Simulation summary

In the lab, PbS (halite, Fm-3m) shows an electron mass of 0.16 m_e (density-of-states). With r2SCAN+rVV10, we obtain for lead sulfide (PbS) (P6_3/m) a CBM effective mass of 0.44 m₀.